We ran r²SCAN on CaTiTaVCo2RuSb4 [R3m] and found that its formation energy is -0.54 eV per atom.
We ran r²SCAN on Li₆Cr₃Be₂Si₆F₆ [I4/mmm, No. 139] and found that its formation energy is -1.60 eV per atom.
When OsSi (P213) is measured, the band gap is 0.34 eV (cubic FeSi type, 300 K). We ran HSE06 on FeSi-type OsSi [P213] and found that its calculated least direct gap is 1.19 eV.
We ran r²SCAN on a (100)-oriented surface of half-Heusler LuNiSb [F-43m, No. 216] (ISPIN = 1) (remark: may be polar) and found that its surface energy is 1.46 J/m².
When a (001)-oriented surface of Rb₆PdGe₄Cl₂₄ [C2/m, No. 12] is calculated with r2SCAN+rVV10, the surface energy is 0.09 J/m².
When KNaLiAs [P2₁/m, No. 11] is calculated with r²SCAN, the magnetic moment is 0.00 μB per atom.
When a (10-10)-oriented surface of InO (indium monoxide) [P6₃/mmc, No. 194] is calculated with r²SCAN, the work function is 4.42 eV.
We ran strained cells' levels (r2SCAN, without spin-orbit coupling) on Ba₂CdAsP [Cmc2₁, No. 36] and found that its electrons' deformation potential is 0.8 eV.
When CuBe₂BS₄ [Pmn2₁, No. 31] (temperature: 300) is calculated with HSE06, the lattice thermal conductivity along c at 300 K by the Boltzmann equation in HSE06 is 19.44 W/(m K).
When CsNiO₂ [I-42d, No. 122] is calculated with r2SCAN+U, the magnetic moment is 0.00 μB per atom.
We ran the bands' velocities (r2SCAN, with PBEsol's spin-orbit correction) on TaVMo₂ [Fm-3m, No. 225] (spin-orbit: if heavy) and found that its plasma energy in r2SCAN, with any correction for spin-orbit coupling is 7.57 eV.
When LiHf₃S₆ [P-3m1, No. 164] is calculated with r2SCAN+rVV10, from the Fermi surface, the mean plasma frequency is 2.74 eV.
When Sr₃LuBi₃ [R3c, No. 161] is calculated with r2SCAN+rVV10, the lattice thermal conductivity along a at 300 K by the Boltzmann equation in r2SCAN is 1.06 W/(m K), the lattice thermal conductivity along b at 300 K by the Boltzmann equation in r2SCAN is 1.06 W/(m K), the lattice thermal conductivity along c at 300 K by the Boltzmann equation in r2SCAN is 1.25 W/(m K), the free path beyond which half of the heat is carried at 300 K by the Boltzmann equation in r2SCAN is 19.3 nm, the mean lattice thermal conductivity with one isotope of each element at 300 K by the Boltzmann equation in r2SCAN is 1.13 W/(m K) and the share of the heat-carrying phonons' scattering that is by four-phonon collisions at 300 K by the Boltzmann equation in r2SCAN is 6.8 %.
When Tm₃S₄ [Cmmm, No. 65] is calculated with r2SCAN with the coupling to phonons, the Sommerfeld coefficient γ in r2SCAN is 4.38 mJ/(mol K²).
When NaNbO₂ [P6₃/mmc, No. 194] is calculated with r2SCAN+rVV10, the density is 5.69 g/cm³, the energy above competing phases is -101 meV/atom and the cohesive energy is 5.92 eV/atom.
We ran r2SCAN+rVV10 on Cs₈AuTl₆In₅ [R-3c, No. 167] and found that its bulk modulus is 14 GPa.